Compound	Space group	System	Method	Seebeck coefficient at 300 K (doping 1e+18 per cm³) [μV/K]	Seebeck coefficient at 300 K (doping 1e+19 per cm³) [μV/K]	Seebeck coefficient at 300 K (doping 1e+20 per cm³) [μV/K]	Seebeck coefficient at 300 K (doping 1e+21 per cm³) [μV/K]
GeNb2O6	Cc, #9	free carriers (electrons)	HSE06 + SOC	-704	-505	-310	-127
GeSeS	P2_1/c, #14	free carriers (electrons)	HSE06 + SOC	-498	-302	-128	-38